{"formula": "Li interstitial impurity inside a free-standing trigonal-prismatic (2H) WSe2 monolayer", "xc": "HSE06", "remark": "the same atoms are lower as another defect; not checked against measurements", "binding energy of the free neutral atom to the sheet (positive if bound) [eV]": -1.82}